Calculated properties

1. RbKNaP (P63mc): LDA formation enthalpy -0.3 eV per atom
2. bcc Ta, (111)-plane biaxial strain: +1%, cell clamped out of plane: r2SCAN density of states within about 0.2 eV of the Fermi energy 1.309 states/eV per atom, average vF 5.974 10⁵ m/s, E_strain 5.058 meV/atom, mean in-plane stress (negative in compression) 4.224 GPa
3. Sc4SnSe3 (Cmmm): rMS-RPBEl density of states within about 0.2 eV of the Fermi energy 0.438 states/eV per atom
4. PdPtSi (P4/nmm): MACE-MPA-0 (machine-learned potential) formation enthalpy -0.7 eV per atom